Within ωB97M(2) with measured sublimation enthalpies and rev-vdW-DF2's formation energy of the solid, the reaction 5 Ti(CH3CH(CH3)O)4(g) + 6 Si2Cl6(g) → Ti5Si3(s) + 9 SiCl4(g) + 20 CH3C(CH3)O(g) + 10 H2(g) (remark: the same calculation in ωB97M-V missed its lab check) is found to have a ΔH(298 K) of reaction of 24.63 eV.

An O atom (bonded to 2 Ga and 2 Zn; to 2 Ga and 1 Zn without the defect; 3.09 Å from the defect) at an O vacancy holding one H (charge -1; as H on metal; the missing O was bonded to 4 Zn; nearest metals Zn at 1.6 Å, Zn at 1.8 Å, Zn at 1.8 Å, Zn at 2.5 Å and Zn at 3.4 Å) in a-Ga-Zn-O (cation ratio Ga:Zn = 1:5) was studied in LAK on r²SCAN geometries (remark: such values missed their lab check; a learned potential made the glass; metals trap two of the electrons, and in HSE06 such forms are almost never as stable as charge +1), where its NQCC C_Q for ¹⁷O equals 3.54 MHz.

an O vacancy with added NH near the interface of nitrided SiO2 on the polar faces of 4H-SiC (0.9 Å inside the nitrided a-SiO₂ layer from interface 1, the (0001) Si face of 4H-SiC) was studied in r2SCAN (remark: one site in one model; the passivant doesn't stay bonded at the defect; includes a wider rearrangement of the stack; its rebonding leaves an atom further out short of a bond; not checked against measurements), where its NH binding energy (positive = bound) vs. the free radical, charge state +2 before and after equals 7.81 eV, its NH binding energy (positive = bound) vs. the free radical, charge state +1 before and after equals 7.25 eV and its binding energy (positive if bound) relative to a free NH radical (Fermi level at the VBM of 4H-SiC) equals 7.55 eV.

A gain peak (mostly the N-C stretch of CH2 bonded to C and N; the higher in wavenumber of 2 such) in the infrared difference spectrum (after less before, reacting groups only, field normal to the surface, 20 cm-1 line width) of the step Ge-H* + Hf(NEtMe)4 → Ge-Hf(NEtMe)3* + HNEtMe on Ge(100)-(2×1):H with one H bonded to each Ge of every dimer (computational cell 1.3 nm² in area) was studied in r²SCAN+rVV10 (remark: not checked against measurements; the product may have lower forms), where its ΔIIR gained per cell (equal-height single line) equals 15 km/mol.

Within r²SCAN on HSE06 geometries, the Mg_Zr-N_O associate in monoclinic ZrO₂ (charge 0, spin 1/2, on the O site with 3 Zr at a mean 2.09 Å, about C1 symmetry, nucleus: Zr with 6 O at 2.11 to 2.22 Å and 1 N at 2.24 Å, 2.24 Å from the atom with the most spin) (remark: the isotropic part lacks core polarization; in a test radical the isotropic part was over 25% off the all-electron value) is found to have a ⁹¹Zr anisotropic hyperfine coupling constant b (A∥ = a + 2b) of 0.69 MHz.

the reaction Ir(CH2CHCHCH2)Cp(g) + 1/2 CH3CH2OH(g) → Ir(s) + CpH(g) + CH2CHCHCH2(g) + 1/2 CH3CHO(g) was studied in optB88-vdW//rev-vdW-DF2 (remark: this method missed its lab check, putting depositions too far uphill), where its reaction energy (electronic) equals -0.30 eV, its ΔG at 200 °C with each gas at 1 bar equals -1.31 eV, its ΔG at 300 °C with each gas at 1 bar equals -1.50 eV and its ΔG at 400 °C with each gas at 1 bar equals -1.69 eV.

An In atom (bonded to 6 O; 2.61 Å from the defect) at interstitial H (charge -1; as a hydroxyl; nearest metals Zn at 2.4 Å, In at 2.6 Å, In at 2.7 Å, Zn at 2.8 Å and In at 2.9 Å) in amorphous In-Zn oxide (In:Zn = 2:1) was studied in LAK on r²SCAN geometries (remark: such values missed their lab check, which had only other elements; a learned potential made the glass; it may ionize in a larger cell; metals trap two of the electrons, and in HSE06 such forms are almost never as stable as charge +1; includes a lasting rearrangement of the glass), where its quadrupole coupling constant C_Q of ¹¹⁵In equals -154 MHz.

Within HSE06, the C_O-Si_Hf associate in o-HfO₂ (Pca2₁, No. 29) (charge +1, spin 1/2, on the O site with 4 Hf at a mean 2.18 Å, about C1 symmetry, nucleus: Hf with 6 O at 1.99 to 2.28 Å and 1 C at 2.35 Å, 2.35 Å from the atom with the most spin) (remark: the electron may be partly the host's own; the isotropic part lacks core polarization) is found to have a ¹⁷⁷Hf HFC principal value Aii (lowest in magnitude) of -8.71 MHz, an intermediate-magnitude principal value of the ¹⁷⁷Hf hyperfine tensor of -9.33 MHz and a largest-magnitude principal value of the ¹⁷⁷Hf hyperfine tensor of -11.3 MHz.